compound & symmetry & method & result \\
\hline
Ba$_2$Cd$_3$Ge & No. 166 & PET-MAD-S 1.6 (machine-learned potential) & G$_H$ 19.15 GPa; Young's modulus (Voigt–Reuss–Hill average) 48.86 GPa; c$_{11}$ 64.22 GPa; c$_{12}$ 27.31 GPa; c$_{13}$ 22.90 GPa; c$_{33}$ 54.37 GPa \\
Ga$_4$PAsSb$_2$ & No. 115 & SevenNet-l3i5 (machine-learned potential) & G$_H$ 27.36 GPa; Young's modulus (Voigt–Reuss–Hill average) 70.30 GPa; c$_{11}$ 95.49 GPa; c$_{12}$ 30.28 GPa; c$_{13}$ 40.02 GPa; c$_{33}$ 78.58 GPa \\
lithium triniobate & No. 8 & SevenNet-0 (machine-learned potential) & G$_H$ 36.94 GPa; Young's modulus (Voigt–Reuss–Hill average) 98.54 GPa; Poisson's ratio (Voigt–Reuss–Hill average) 0.334; polycrystalline longitudinal sound velocity 6.010 km/s; v$_t$ (polycrystal) 3.002 km/s; elastic Debye temperature θ$_D$ 416.4 K \\
RbInO$_2$ & No. 160 & DFT-PBEsol & G$_H$ 41.67 GPa; Young's modulus (Voigt–Reuss–Hill average) 108.7 GPa; c$_{11}$ 176.2 GPa; c$_{12}$ 71.49 GPa; c$_{13}$ 37.89 GPa \\